HSE06 predicts that ordered LaZnAl₀.₅In₀.₅ (space group Cm) has a V/N of 24.6 A^3/atom.